| formula | space group | system | theory | result |
|---|---|---|---|---|
| Pt8Al | I4/mmm | neutral Pt vacancy, Pt-rich | r²SCAN | defect formation enthalpy ΔH$_f$ 0.66 eV |
| Cu3Au-type Pt$_3$Zn (1 1 1) | - | - | r²SCAN | surface energy 1.55 J/m^2 |
| La$_2$SnTe (1 0 0) | I4$_1$/amd, no. 141 | - | r²SCAN+rVV10 | work function Φ 3.58 eV |
| La2SnO | I-42d | - | r²SCAN+rVV10 | magnetization M 0.00 Bohr magnetons per atom |